wurtzite-derived Zn2PN3, (010) in-plane biaxial strain of -2% by SCAN+rVV10 → theoretical minimum vertical band gap 3.897 eV
PdFe4Nb (#216) by DFT (r2SCAN) → V/N 13.2 A^3/atom
SnTi2PbO6 (#38) by DFT (r2SCAN) → V/N 13.4 A^3/atom
Hg4As5P3 (P1) by hybrid DFT (HSE06) (remark: doubtful) → m_h* (harmonic average over directions) 0.489 mₑ
Ga2Au3B (#25) by hybrid DFT (HSE06) → V/N 16.3 A^3/atom
KNaZn2P2 (P-3m1) by hybrid DFT (HSE06) → theoretical minimum vertical band gap 1.845 eV, m_h* (harmonic average over directions) 0.247 mₑ
Zn10AuPd (#12) by DFT (PBEsol) → bulk elastic modulus 115 GPa
antiperovskite AlGd3C, (001) in-plane biaxial strain of -2.4% by DFT (PBEsol) → DOS near E_F (about ±0.2 eV) 0.525 states/eV per atom, spin polarisation in the vicinity of the Fermi level -16.70 %, largest local spin magnetic moment μ_spin 6.939 μB, strain energy E_s 15.00 meV atom⁻¹, average in-plane stress (σ_xx + σ_yy)/2 (tensile > 0) -4.501 GPa
MoPt (Pmma), -0.8% biaxial strain in the (010) plane by hybrid DFT (HSE06) → DOS near E_F (about ±0.2 eV) 0.408 states/eV per atom, mean magnitude of the group velocity on the Fermi surface 5.612 10⁵ m/s, strain energy E_s 4.147 meV atom⁻¹, average in-plane stress (σ_xx + σ_yy)/2 (tensile > 0) -5.739 GPa
Ni2CuAgO4 (#187) by SCAN+rVV10 → net magnetization 0.25 μB/atom
Rb2AsOF5 (#107) by DFT (PBEsol) (remark: doubtful) → m_h* (harmonic average over directions) 4.065 mₑ
GaAg2Y2 (#65) by MACE-MPA-0 (machine-learned potential) (remark: without LO-TO splitting) → highest phonon wavenumber at q = 0 (without LO–TO splitting) 172 cm-1
GaAlLi2Se4 (#82) by DFT (PBEsol) → Debye temperature (elastic) 246.1 K
ordered Ge0.5Si0.5C (#115) by GFN1-xTB (tight binding) → V/N 11.8 A^3/atom
BiInY6O2 (#225), uniaxial [110] strain of -0.5% by PET-OMAD-S (machine-learned potential) → V/N 21.2 A^3/atom
hexagonal Ga2S3 (P61), +2% biaxial strain in the (0001) plane by evGW@r²SCAN → theoretical energy band gap 3.77 eV [experiment: unstrained Ga2S3 (Cc): band gap 3.2 eV]
In3CoBa (#221) by SevenNet-0 (machine-learned potential) → enthalpy of formation -0.21 eV per atom
PbSnTe2 (R3m), +2.4% uniaxial strain along [1-100] by r²SCAN+rVV10 → theoretical minimum vertical band gap 1.170 eV
Ta2InAl (I-4m2) by WC → enthalpy of formation 0.06 eV per atom
MgLaNO (Pmc21) by hybrid DFT (HSE06) → enthalpy of formation -1.96 eV per atom
SnGe4Se4Te (#160), (0001) in-plane biaxial strain of +0.75% by hybrid DFT (HSE06) → theoretical energy band gap 0.54 eV
Cu2Lu2S2TeSe (#8) by GAM → theoretical energy band gap 1.37 eV
Ga7P3As3Sb (R3m) by MACE-MPA-0 (machine-learned potential) → V/N 23.2 A^3/atom
La2Br4ICl (#38) by DFT (r2SCAN) → bulk elastic modulus 15 GPa